Simulation summary

crystal, space group, case, functional, remark, result
C4F12O5Sb2, #15, pressure: 2 GPa, HSE06+D3(BJ), -, lowest optical phonon at the zone centre (negative if imaginary) 35.07 cm⁻¹
Ti6AlGaN2, #38, -, SevenNet-0 (machine-learned potential), without LO-TO splitting, highest zone-center phonon frequency 505 cm-1